DFT-HSE06 predicts that Pt$_2$AuZn$_3$ in P4/mmm, No. 123 (1.5 GPa) (remark: without LO-TO splitting) has an ω$_{max}$(Γ) of 213 cm⁻¹.

DFT-PBEsol gives Ti$_8$Mo$_2$NiPt in I4/mmm, No. 139 ((100)-plane biaxial strain: +1.5%, cell clamped out of plane) a ⟨d$_{NN}$⟩ of 2.677 Å, a shortest Ti nearest-neighbour distance of 2.674 Å and a maximum first-shell Ti–neighbour separation r$_{max}$ of 3.266 Å.